crystal  symmetry  case  theory  mean NN distance [Å]  height difference between the highest and lowest nuclei in the film [Å]  smallest interatomic separation [Å]
BaRhCu2  #166  (11-20) surface, film thickness 8.5 Å  r²SCAN  2.586  6.745  2.429